HSE12 gives Co2SmB2 (space group I4/mmm) a net magnetic moment μ of 1.05 Bohr magnetons per atom.
r²SCAN gives GaZn3Pu2 (space group R-3m) a net magnetic moment μ of 1.87 Bohr magnetons per atom.